Computed values

According to B3LYP-D4/C-PCM, the first transition state in water of acid Ge-O bond hydrolysis in Ge(OH)<sub>3</sub>-OGe(OH)<sub>3</sub>, cluster model of GeO<sub>2</sub>, with H<sub>3</sub>O⁺ (1 further explicit water, etchant at 1 mol/L, associative path; at this point: Ge-O forms) has a length of the Ge–O bond to the leaving group of 1.780 Å, a modulus of the imaginary frequency ω<sub>i</sub> of 69 cm⁻¹, a germanium–oxygen separation along the forming bond of 2.718 Å and a ∠(forming bond, bond to LG) of 173 degrees.
At the B3LYP-D4/C-PCM level, the fourth intermediate in the aqueous cleavage of the Ge-O bond of Ge(OH)F2-OSiH3 (a cluster model of SiGe's oxide) by H2O2 (keeping its O-O bond) (3 further explicit waters, etchant at 1 mol/L, associative path; at this point: adduct) shows a length of the Ge–O bond to the leaving group of 2.059 Å.
At the B3LYP-D4/C-PCM level, the second intermediate in the aqueous cleavage of the Ge-O bond of GeF3-OSi(OH)3 (a cluster model of a silicate of Ge) by HF2⁻ (3 further explicit waters, etchant at 1 mol/L, associative path; at this point: adduct) shows a length of the Ge–O bond to the leaving group of 1.856 Å.
At the B3LYP-D4/C-PCM level, the intermediate in the aqueous cleavage of the Ge-O bond of Ge(GeH3)3-OGeH3 (a cluster model of germanium's native oxide) by HCl (3 further explicit waters, etchant at 1 mol/L, its parts already together, associative path; at this point: adduct) shows a length of the Ge–O bond to the leaving group of 2.240 Å, an internuclear separation R(Ge–Cl) of the new bond of 2.555 Å and an angle between the newly bound group and the leaving group at the reaction center of 177 degrees.
At the B3LYP-D4/C-PCM level, the third intermediate in the aqueous cleavage of the Ge-O bond of Ge(OH)F2-OSiH3 (a cluster model of SiGe's oxide) by F⁻ (3 further explicit waters, etchant at 1 mol/L, associative path; at this point: adduct) shows a length of the Ge–O bond to the leaving group of 1.923 Å.
At the B3LYP-D4/C-PCM level, the second intermediate in the aqueous cleavage of the Ge-O bond of Ge(OH)<sub>3</sub>-OGe(OH)<sub>3</sub> (a cluster model of GeO<sub>2</sub>) by F⁻ (4 further explicit waters, etchant at 1 mol/L, associative path; at this point: adduct) shows a length of the Ge–O bond to the leaving group of 1.947 Å, an internuclear separation R(Ge–F) of the new bond of 1.854 Å and an angle between the newly bound group and the leaving group at the reaction center of 179 degrees.
At the B3LYP-D4/C-PCM level, the first intermediate in the cleavage of the Ge–O bond of the GeO cluster model Ge(OH)-OGeOH by HF<sub>2</sub>⁻ in water (3 further explicit waters, etchant at 1 mol/L, associative path; at this point: adduct) shows a length of the Ge–O bond to the leaving group of 1.911 Å, an internuclear separation R(Ge–F) of the new bond of 1.929 Å and an angle between the newly bound group and the leaving group at the reaction center of 92 degrees.
According to B3LYP-D4/C-PCM, the intermediate in the aqueous cleavage of the Ge-O bond of Ge(GeH3)(OH)2-OGeH3 (a cluster model of germanium's native oxide) by HF2⁻ (3 further explicit waters, etchant at 1 mol/L, associative path; at this point: adduct) has a length of the Ge–O bond to the leaving group of 1.959 Å, an internuclear separation R(Ge–F) of the new bond of 1.944 Å and an angle between the newly bound group and the leaving group at the reaction center of 173 degrees.